Calculated properties

[r2SCAN+rVV10] BiGaO₆Te (P312, #149): E_f = -1.55 eV/atom
[r²SCAN] Cu₄NdSi₂ (Cmmm, #65): density = 7.18 g/cm^3, energy relative to the most stable decomposition products = 40 meV/atom, electronic DOS g(E_F) = 0.28 per eV per atom
[r2SCAN+rVV10] GeS₃Sc₄ (I4/mmm, #139): elongation of the equilibrium crystal shape = 1.06, degree of flatness of the equilibrium particle shape = 1, average surface energy γ_avg of the Wulff particle = 0.876 J/m^2, E_f of a 5 nm nanoparticle = -1.743 eV/atom, sphericity Ψ of the equilibrium particle shape = 0.81
[DD-r2SCANH with spin-orbit coupling] SbO(PO4) (C2/c): lowest direct band-to-band transition energy minus band gap in DD-r2SCANH = 0.00 eV